Simulation summary

LaZnGa (space group #186)
functional: r²SCAN+rVV10
elongation of the Wulff shape: 1
equilibrium crystal shape (ECS) flatness: 1.24
weighted surface energy of the Wulff shape: 1.216 J/m²
E_f of a 5 nm nanoparticle: -0.397 eV/atom
Wulff shape sphericity Ψ: 0.92

HfSe₂S (space group #11)
functional: r²SCAN+D4
magnetization M: 0.00 Bohr magnetons per atom

BaCdBi₂ (space group #139)
functional: r2SCAN meta-GGA
G: 21 GPa
Young modulus: 52 GPa

RbBS₂ (space group #167)
functional: HSE06 hybrid DFT
calculated direct gap E_g^dir: 3.83 eV
calculated electronic band gap E_g with SOC included: 3.83 eV